Computed values

Compound; System; Theory; Remark; Result
MoO2Cl2 adsorbed on Ir(111)-(2×2)-O with 0.25 ML O in fcc hollows; adsorbed without dissociation, 0.98/nm²; vdW-DF2; a bond of the surface opens; shortest bond from adsorbate Mo to surface O 1.84 Å
Mo(NMe2)4 adsorbed on dried amorphous SiO2, with strained, exposed Si and 1.4 free OH per nm²; adsorbed without dissociation, 0.69/nm²; r2SCAN+rVV10; "the program warned about an electronic state; not fully relaxed; one small patch, and a learned potential made the glass; the surface is metastable, as it has a lower form; at best metastable, as a reacted form is lower in r2SCAN+rVV10"; "shortest bond from adsorbate Mo to surface O 2.07 Å; shortest bond from adsorbate N to surface Si 1.83 Å; largest-magnitude change in Mo-N bond length on adsorption (signed) 0.310 Å; largest-magnitude change in C-N bond length on adsorption (signed) 0.031 Å; largest-magnitude change in C-H bond length on adsorption (signed) -0.010 Å"
Mo(NtBu)2(NMe2)2 adsorbed on Mo(110), with half a layer of O in threefold hollows (2×1); adsorbed without dissociation, 0.55/nm²; rev-vdW-DF2; -; shortest bond from adsorbate Mo to surface O 2.26 Å